Simulation summary

## La₂BiRhO₆ (lanthanum bismuth rhodium oxide) (P2₁/c)
r²SCAN shifted to the HSE06 gap + SOC results
refractive index n (λ → ∞): 2.51
ε_inf: 6.29
real part of the complex refractive index at 589 nm: 2.73
long-wavelength refractive-index anisotropy: 0.101
refractive-index anisotropy at 589 nm: 0.135
energy at which direct absorption first reaches 1 per micrometre: 2.61 eV

## SrBi₃CuS₆ (strontium bismuth copper sulfide) (Pmc2₁)
r²SCAN shifted to the HSE06 gap + SOC results
refractive index n (λ → ∞): 3.31
ε_inf: 11.0
real part of the complex refractive index at 589 nm: 3.80
long-wavelength refractive-index anisotropy: 0.374
refractive-index anisotropy at 589 nm: 0.697
energy at which direct absorption first reaches 1 per micrometre: 1.07 eV